{"formula": "O interstitial near the amorphous Al2O3/amorphous InGa3Zn2O8 interface", "case": "0.9 Å into the amorphous InGa3Zn2O8 from interface 2, bonded to 1 Al + 1 In + 1 O at charge +2, bonded to 1 Ga + 1 In + 1 Zn at charge -2", "xc": "TASK", "remark": "one site in one model; one charge is only metastable; the glass itself may hold the carrier; the same calculation in HSE06 missed its lab check", "transition level above valence band of amorphous InGa3Zn2O8 (+1/0) [eV]": -0.25}
{"formula": "V_O + N near the interface of a-HfO2 on a-InGa3Zn2O8", "case": "0.1 Å into the amorphous HfO2 from interface 2", "xc": "TASK", "remark": "one site in one model; includes a wider rearrangement of the stack; its depth differs with its charge; the same calculation in HSE06 missed its lab check", "transition level above valence band of amorphous InGa3Zn2O8 (+4/+1) [eV]": 1.17}